First-principles data

## vacuum-separated Hf0.5Zr0.5O2 (112) slab containing 7 cation planes and constructed from the tetragonal structure (space group P42/nmc), orientation given in the axes of a 3.6 × 3.6 × 5.2 Å cell, Hf planes alternating with Zr planes, both faces clean
r2SCAN+rVV10 results
remark: not checked against measurements; it may have no barrier to the lower form; only metastable
in-plane polar displacement of cations relative to anions at the film centre (magnitude): 0.091 Å
magnitude of the relative cation–anion displacement along the surface normal in the middle of the slab: 0.003 Å